Computed values

[HSE] Rb3Na2AgF9 (space group C2/m): calculated lowest direct bandgap = 0.30 eV
[HSE] cesium thallium calcium bromide Cs3TlCa2Br9 (space group No. 164): calculated lowest direct bandgap = 0.85 eV, calculated band gap in the presence of spin-orbit coupling = 0.67 eV